| Formula | Method | Binding energy [meV/Å²] | Spacing [Å] | Interface dipole [eV] |
|---|---|---|---|---|
| In2Se3-tet on GaS | r2SCAN+rVV10 | 11.9 | 3.54 | 0.0276 |